Computed values

Calculations on Cu on Sn's site in Zn2SnO4 [P4122] with DD-RSH-CAM (remark: this charge state isn't settled) yield a distance from the Cu atom to its nearest neighbour, O (charge +1) of 1.95 Å, a displacement of the Cu atom from the lattice site (charge +1) of 0.12 Å, a distance from the Cu atom to its nearest neighbour, O (charge 0) of 1.94 Å, a displacement of the Cu atom from the lattice site (charge 0) of 0.09 Å, a distance from the Cu atom to its nearest neighbour, O (charge -1) of 1.94 Å and a displacement of the Cu atom from the lattice site (charge -1) of 0.02 Å.
With HSE06 on r2SCAN geometries, we obtain for a Zn atom (bonded to 4 O at 1.96 to 2.03 Å) in non-crystalline InGaZnO$_{4}$ formed by cooling at 3 kelvin per picosecond (quenched sample no. 6, free of defects) (remark: such values missed their lab check; a learned potential made the glass) a quadrupole coupling C_Q of ⁶⁷Zn of 8.4 MHz.
Calculations on interstitial Ge at the Frank partial of interstitial type in Si [Fd-3m] (Burgers vector 1/3⟨111⟩, line along ⟨110⟩, fault plane (111), core structure: 5/7 ring, with every atom fourfold, one defect per 15.4 Å of line) with r2SCAN (remark: this method missed its lab check; the core shifts or is rebuilt, so it depends on the defects' spacing) yield a binding energy to the dislocation (positive if they attract, Fermi level 0.16 eV above the valence band) of 2.53 eV and a binding energy to the dislocation (positive if they attract, Fermi level 0.42 eV above the valence band) of 3.04 eV.
With r2SCAN + dilute-defect thermodynamics, we obtain for MoSi2 [I4/mmm] (0.2 at.% excess Mo) (remark: this method missed its lab check on diffusion in compounds; a lower path may exist; uses lower magnetic states in which it wasn't relaxed; may not be converged with the cell's size) an effective activation energy at 300 °C of diffusion by the Mo vacancy, formation plus migration (along c) of 12.79 eV, an effective activation energy at 300 °C of diffusion by the Mo antisite-vacancy pair, formation plus migration (along c) of 3.23 eV and an effective activation energy at 300 °C of diffusion by the divacancy, formation plus migration (along c) of 10.33 eV.